DFT results

## Ir_Zr in a-Ni₅₀Zr₅₀, average over sites
PBEsol on r²SCAN geometries results
remark: not checked against measurements; a learned potential made the glass; some hops differ from the host atom's; only 1 site gave a value; sites were chosen for an easy hop of the host's atom
energy gained on bringing a Zr vacancy from far away to a neighbouring site: -0.24 eV

## Cu_Zr in a-Ni₅₀Zr₅₀, average over sites
DFT (r2SCAN) results
remark: not checked against measurements; a learned potential made the glass; only 1 site gave a value; sites were chosen for an easy hop of the host's atom
energy gained on bringing a Zr vacancy from far away to a neighbouring site: -0.22 eV
Em (hop into adjacent Zr vacancy): 0.35 eV